Simulation summary

| Formula | Symmetry | Case | Functional | Result |
|---|---|---|---|---|
| EuAgAl3 | I4mm | - | GGA-PBEsol | C13 59.30 GPa; C33 108.7 GPa; C44 44.33 GPa; maximum local spin moment 6.684 Bohr magnetons; Hill-averaged Poisson ratio 0.278; polycrystalline longitudinal sound velocity 4.693 km s⁻¹ |
| Na2WF6 | Immm, No. 71 | - | GGA-PBEsol | ΔEf -2.47 eV per atom |
| C6H4S4 | P21/c, No. 14 | at 6 GPa | HISS | calculated minimum direct band gap 2.005 eV; reciprocal of the direction-averaged inverse hole effective mass 1.360 m0 |
| Na3BrI2 | Imm2, No. 44 | on the lattice of Ag3BrI2 | TASK | effective mass of electrons 0.38 m0 |